Simulation summary

We ran PBEsol on the (101) surface of CaLa2O2 (I4/mmm) (12.0 Å film) and found that its work function is 2.17 eV.
We ran r2SCAN on the (10-10) surface of VSn (P6/mmm) (12.5 Å film) and found that its work function is 4.17 eV.
When the (110) surface of Ba5Sr4Mg (P4/mmm) (6.1 Å film) is calculated with PBEsol, the work function is 2.44 eV.
When the (0001) surface of TiW3 (R-3m) (5.5 Å film) is calculated with r2SCAN+rVV10+SOC, the work function is 4.04 eV.
We ran HSE06 on the (001) surface of Ta2Nb2Mn (I4/mmm) (8.1 Å film) and found that its work function is 4.16 eV.
We ran PBEsol on the (110) surface of Mn8Si (I4/mmm) (10.4 Å film) (remark: doubtful) and found that its work function is 4.85 eV.
We ran TASK on the (100) surface of HfAgGe2 (P4/nmm) (9.6 Å film) and found that its work function is 4.19 eV.
We ran r2SCAN on a (010) surface slab of LaNi2Zn5 (about 7 Å thick (on the ordered crystal's own axes), with Mg for the outermost Zn) and found that its work function is 3.20 eV.